First-principles data

Task: estimate the SevenNet-0 (machine-learned potential) result for ScCuFe2S4 (space group #123).
Answer: formation energy -0.49 eV per atom

Task: estimate the PBE+D3(BJ) result for ordered In0.5Ga0.5Se (space group #187).
Answer: formation energy -0.51 eV per atom

Q: What does PBE give for RuCoPdNi (space group #47)?
A: The formation energy is 0.20 eV per atom.

Q: What does r2SCAN give for ordered Ga0.75Al0.25Sb (space group #156) (remark: doubtful: it includes the strain energy of another functional's geometry)?
A: The formation energy is -0.24 eV per atom.

Task: estimate the PBEsol result for HoPtBi (space group P42/mmc).
Answer: formation energy -0.78 eV per atom

Q: What does MACE-MPA-0 (machine-learned potential) give for PbCdSeTe (space group R3m)?
A: The formation energy is -0.44 eV per atom.

Task: estimate the PBEsol result for Ge2SbGaTe5 (space group #156) (remark: doubtful: it includes the strain energy of another functional's geometry).
Answer: formation energy -0.12 eV per atom

Q: What does r2SCAN give for Ba3Hf2SnO9 (space group #123) (remark: doubtful: it includes the strain energy of another functional's geometry)?
A: The formation energy is -3.35 eV per atom.

Q: What does LDA give for BiScO3 (space group #161) (remark: doubtful: it includes the strain energy of another functional's geometry)?
A: The formation energy is -2.72 eV per atom.

Q: What does MACE-MPA-0 (machine-learned potential) give for TaMoC2 (space group #123)?
A: The formation energy is -0.25 eV per atom.

Q: What does LDA give for BiCuCoSn (space group #156)?
A: The formation energy is 0.00 eV per atom.

Task: estimate the PET-OMAD-S (machine-learned potential) result for WNbSi4 (space group #67).
Answer: formation energy -0.50 eV per atom

Q: What does PBE give for Mg2CdWTe6 (space group #44) (remark: doubtful: it includes the strain energy of another functional's geometry)?
A: The formation energy is -0.08 eV per atom.

Q: What does PBE give for CoCu (space group #25) (remark: doubtful: it includes the strain energy of another functional's geometry)?
A: The formation energy is 0.16 eV per atom.

Q: What does PBE give for InAg3O2 (space group #166)?
A: The formation energy is -0.23 eV per atom.

Task: estimate the PBE result for CoAl (space group #25) (relaxed from Pm).
Answer: formation energy -0.29 eV per atom
Measurements on CoAl (CsCl type, Pm-3m) find a formation enthalpy of -26.4 kcal/mol.

Q: What does MACE-MPA-0 (machine-learned potential) give for SrPbTiSnSe6 (space group #216)?
A: The formation energy is -0.63 eV per atom.

Task: estimate the PET-OMat-S (machine-learned potential) result for Cd3PbS2Se2 (space group #6).
Answer: formation energy -0.56 eV per atom

Task: estimate the PBEsol result for Ta2Se8I (space group I422) (remark: doubtful: it includes the strain energy of another functional's geometry).
Answer: formation energy -0.55 eV per atom

Task: estimate the PBE result for TiTaNbN3 (space group #12).
Answer: formation energy -1.21 eV per atom

Q: What does LDA give for Sr2ZnMoO6 (space group #87) (remark: doubtful: it includes the strain energy of another functional's geometry)?
A: The formation energy is -2.72 eV per atom.

Q: What does PBE give for WMo3N4 (space group P-3m1)?
A: The formation energy is -0.32 eV per atom.

Q: What does PBEsol give for PbTaCSn (space group #156)?
A: The formation energy is 0.78 eV per atom.

Q: What does PBEsol give for ordered Al0.75In0.25N (space group #12) (remark: doubtful: it includes the strain energy of another functional's geometry)?
A: The formation energy is -0.83 eV per atom.

Task: estimate the PBEsol result for a sheet of GeBiSbTe4.
Answer: formation energy -0.11 eV per atom

Q: What does SevenNet-0 (machine-learned potential) give for CsCl-type CoSi?
A: The formation energy is -0.45 eV per atom.
In experiments on CoSi (P213), the formation enthalpy is -95.9 kJ/mol (298 K).

Task: estimate the MACE-MPA-0 (machine-learned potential) result for InB5As6 (space group #8).
Answer: formation energy 0.15 eV per atom

Task: estimate the PBE result for Hf2ZrCN2 (space group #44).
Answer: formation energy -1.55 eV per atom

Task: estimate the PET-OMAD-S (machine-learned potential) result for ordered PbS0.2Se0.2Te0.6 (space group #107).
Answer: formation energy -0.41 eV per atom

Task: estimate the PET-OMat-S (machine-learned potential) result for Hf2SiMoN4 (space group #99).
Answer: formation energy -0.91 eV per atom

Task: estimate the r2SCAN result for BiTeF (space group P63mc) (remark: doubtful: it includes the strain energy of another functional's geometry).
Answer: formation energy -1.22 eV per atom

Task: estimate the PBE result for Pb2LaTaO6 (space group #25) (remark: doubtful: it includes the strain energy of another functional's geometry).
Answer: formation energy -2.22 eV per atom